DFT results

* 2H-gold, +3.6% [1-100]/[0001] shear strain: DFT (r2SCAN) lowest optical phonon at the zone centre (negative if imaginary) 32.68 cm⁻¹
* wurtzite gallium nitride, (11-20) in-plane biaxial strain of +1.5%: DFT-PBE lowest optical phonon at the zone centre (negative if imaginary) 135.2 cm⁻¹
* orthorhombic WRe [Cmmm, #65], (100) in-plane biaxial strain of -1%: DFT-PBE lowest optical phonon at the zone centre (negative if imaginary) 101.6 cm⁻¹
* tetragonal PtNi2 [I4/mmm, #139]: EAM (force field) lowest optical phonon at the zone centre (negative if imaginary) 125.5 cm⁻¹
* MgCuCl4, 2D sheet: SevenNet-0 (machine-learned potential) lowest optical phonon at the zone centre (negative if imaginary) -34.88 cm⁻¹
* trigonal Sn3STe2 [P-3m1, #164], -2% strain applied along the [0001] axis: SevenNet-0 (machine-learned potential) lowest optical phonon at the zone centre (negative if imaginary) -56.69 cm⁻¹
* AgCuSn2 [P-3m1]: SevenNet-0 (machine-learned potential) lowest optical phonon at the zone centre (negative if imaginary) 32.22 cm⁻¹
* orthorhombic FePI [Pmn21, #31], +2% strain applied along the [010] axis: MACE-MPA-0 (machine-learned potential) (remark: doubtful: it relaxed to a cell whose proportions differ from the given one's by over 8%) lowest optical phonon at the zone centre (negative if imaginary) 61.07 cm⁻¹
* tetragonal Ge3ZrHf2O9 [P4/mmm, #123]: MACE-MPA-0 (machine-learned potential) lowest optical phonon at the zone centre (negative if imaginary) -242.6 cm⁻¹
* cubic CsO4Cl [F-43m, #216], (001) in-plane biaxial strain of +0.8%: PET-MAD-S 1.6 (machine-learned potential) lowest optical phonon at the zone centre (negative if imaginary) 56.68 cm⁻¹
* trigonal Sc2GaN3 [P-3m1, #164], -2.4% strain applied along the [11-20] axis: DFT (LDA) lowest optical phonon at the zone centre (negative if imaginary) 94.67 cm⁻¹
* tetragonal YTaS4 [P-4m2, #115]: MACE-MPA-0 (machine-learned potential) lowest optical phonon at the zone centre (negative if imaginary) -26.01 cm⁻¹